We ran transition-state theory on RPBE with r2SCAN+rVV10's prefactor on an adsorbed Pt monomer on compressively strained Cu(110) (1.5%, biaxial) (remark: not checked against measurements; the prefactor is assumed, and may be tenfold off) and found that its single-path rate of place exchange between adatom and surface atom at 25 °C is 2.4e+08 s⁻¹, its single-path rate of place exchange between adatom and surface atom at 100 °C is 1.5e+09 s⁻¹, its single-path rate of place exchange between adatom and surface atom at 250 °C is 1.1e+10 s⁻¹ and its single-path rate of place exchange between adatom and surface atom at 400 °C is 3.6e+10 s⁻¹.
We ran transition-state theory on r2SCAN+rVV10 on a single Mo adatom on Al(111) with 0.25 ML Si substituted into the top layer (remark: not checked against measurements; the adatom is metastable, as it's lower once it enters or rearranges the surface; the added element's arrangement is assumed; the prefactor is assumed, and may be tenfold off; only a scale, as the barrier is under 3 kT) and found that its single-path rate of place exchange between adatom and surface atom at 400 °C is 5.5e+11 s⁻¹.